Computed values

Crystal & Space group & Theory & Result \\
\hline
lanthanum manganese phosphide (LaMnP$_{2}$) & R$\bar{3}$m & PBEsol+SOC & calculated bandgap 0.00 eV \\
vanadium germanide (VGe$_{2}$) & P6$_{2}$22 & PBEsol & reflectance (589 nm) 50.20 %; refractive index n (λ = 589 nm) 4.044; refractive index n (λ = 193 nm) 1.290; extinction coefficient at 193 nm 3.325 \\